DFT results

Task: estimate the optB86b-vdW result for a 4-layer stack of MoS2 in AbA BcB AbA BcB stacking (sites lettered from the bottom, anions in capitals) (remark: not checked against measurements).
Answer: site-averaged electrostatic potential difference φ_2 − φ_1 (layers indexed bottom to top) -48.7 mV, site-averaged electrostatic potential difference φ_3 − φ_2 (layers indexed bottom to top) 56.6 mV and site-averaged electrostatic potential difference φ_4 − φ_3 (layers indexed bottom to top) -65.4 mV

Q: What does rev-vdW-DF2 with spin-orbit coupling give for a 4-layer stack of WS2 in AbA CaC AcA CbC stacking (sites lettered from the bottom, anions in capitals) (remark: not checked against measurements)?
A: The site-averaged electrostatic potential difference φ_2 − φ_1 (layers indexed bottom to top) is 67.7 mV, the site-averaged electrostatic potential difference φ_3 − φ_2 (layers indexed bottom to top) is 0.0 mV and the site-averaged electrostatic potential difference φ_4 − φ_3 (layers indexed bottom to top) is -67.7 mV.